First-principles data

1. orthorhombic Ni2Pd4Ge2Si (010) surface [Amm2, no. 38], 21.7 Å film: N12 density of states within about 0.2 eV of the Fermi level 0.299 states/eV per atom